Simulation summary

rhombohedral CoAg (#166) / PET-OMat-S (machine-learned potential) / volume per atom 14.5 Å3/atom
BaTiO3 (Amm2) / DFT-r2SCAN / theoretical min. direct gap 3.030 eV; vs experiment: BaTiO3 (P4mm): smallest direct gap = 3.05 eV (298 K, optical absorption)
Fe2Co3Ni3 (P4mm) / PET-OMat-S (machine-learned potential) / volume per atom 11.0 Å3/atom
cubic Cs<sub>3</sub>CrO<sub>3</sub> (#198) / PBE+U / unit-cell parameter a 9.339 Å
orthorhombic Na<sub>2</sub>PbSiO<sub>4</sub> (#47) / PBE+D3(BJ) / mean density of states in a window of roughly ±0.2 eV centred on E<sub>F</sub> 0.196 states/eV per atom / modulus of rigidity (Hill average) 41.39 GPa / isotropic Young's modulus in the Voigt–Reuss–Hill (VRH) scheme 109.5 GPa
DyNi3Ga2 (P-62m) / DFT-PBE / volume per atom 15.1 Å3/atom
orthorhombic CrVO4 (Cmcm), -1% uniaxial strain along [001] / DFT-PBE / magnetic moment 0.50 Bohr magnetons per atom
AlB2-type YB<sub>2</sub> (#191) / DFT (LDA) (remark: without LO-TO splitting) / highest-frequency Γ mode without LO–TO splitting 637 cm⁻¹
rhombohedral ordered Sc<sub>0.5</sub>Al<sub>0.5</sub>N (#166), -1% isotropic strain within the (11-20) plane / PET-OMat-S (machine-learned potential) / softest optical mode frequency at q = 0 (negative if unstable) 212.4 cm⁻¹
MnFeAlAs (P21) / DFT-PBEsol / mean density of states in a window of roughly ±0.2 eV centred on E<sub>F</sub> 0.602 states/eV per atom / spin polarization P close to the Fermi level -59.17 % / largest local spin magnetic moment μ<sub>spin</sub> 1.924 Bohr magnetons
wurtzite Si<sub>0.5</sub>Ge<sub>0.5</sub> / DFT-HSE06 / theoretical band-gap energy 1.02 eV; vs experiment: Si0.5Ge0.5 (alloy, amorphous): optical gap = 1.45 eV (film, hydrogenated a-Si,Ge:H, about 50 at.% Ge, glow discharge, Tauc plot)
AuAgSc2 (Fm-3m) / DFT-PBEsol / ΔH<sub>f</sub> -0.60 eV atom⁻¹